a free-standing (110) film of 16 cation layers cut from monoclinic (P21/c) ZrO2, bare by r2SCAN+rVV10 (remark: not checked against measurements) => average bond distance in metal layer 7 counting inward from the surface (mean of top and bottom) 2.143 Å, average bond distance in metal layer 8 counting inward from the surface (mean of top and bottom) 2.143 Å
substrate-free HfO2 film with a thickness of 8 cation layers, cut parallel to the (001) plane of the polar Pca21 crystal, polarization along c, per 26 Å² cell: 2 H2O on each side, 1 H⁺ removed from the positive side and added to the negative side by r2SCAN+rVV10 (remark: not checked against measurements) => avg. bond length (cation layer no. 7 from the +P surface) 2.131 Å, avg. bond length (cation layer no. 8 from the +P surface) 2.128 Å
m-Hf0.5Zr0.5O2 (110) slab in vacuum (P21/c, 8 cation layers), interleaved Hf and Zr atomic planes, adsorbate-free by r2SCAN+rVV10 (remark: not checked against measurements) => layer-averaged bond length for cation layer 7 (layer 1 at the face with the higher vacuum level) 2.129 Å, layer-averaged bond length for cation layer 8 (layer 1 at the face with the higher vacuum level) 2.072 Å